DFT results

| Crystal | Symmetry | Case | Functional | Result |
|---|---|---|---|---|
| VCu₃ | Fm3̄m | - | DFT-LDA | DOS near EF (about ±0.2 eV) 0.525 states/eV per atom; mean Fermi velocity ⟨vF⟩ 2.823 10⁵ m/s |
| ZnSbAs | P3m1 | -3% biaxial strain in the (0001) plane | r2SCAN meta-GGA | DOS near EF (about ±0.2 eV) 0.330 states/eV per atom; mean Fermi velocity ⟨vF⟩ 10.30 10⁵ m/s; strain energy per atom 14.74 meV per atom; average in-plane stress (tensile positive) -3.631 GPa |
| RhMn3Ag2 | Pm | - | GAM | DOS near EF (about ±0.2 eV) 0.651 states/eV per atom; spin polarization near EF -21.10 %; highest spin magnetic moment among all atomic sites 3.980 μ_B |
| HfZr₂CrC₄ | C2/m | - | r2SCAN meta-GGA | DOS near EF (about ±0.2 eV) 0.259 states/eV per atom; spin polarization near EF 53.42 %; highest spin magnetic moment among all atomic sites 2.163 μ_B |
| CaScCu₂Ge₂ | P3̄m1 | - | DFT (PBEsol) | DOS near EF (about ±0.2 eV) 0.397 states/eV per atom |
| CaCuO2 | Cmmm | +3% biaxial strain in the (010) plane, other dimensions held | OFR2 | DOS near EF (about ±0.2 eV) 0.277 states/eV per atom |
| SnCN2 | R-3m | on the lattice of ZnCN2 | WC | DOS near EF (about ±0.2 eV) 0.158 states/eV per atom; mean Fermi velocity ⟨vF⟩ 7.145 10⁵ m/s |
| Zr₂AgAuCd₄ | Amm2 | lattice parameters set to Zr₂AgAuZn₄ values | HSE06 hybrid DFT | DOS near EF (about ±0.2 eV) 0.383 states/eV per atom |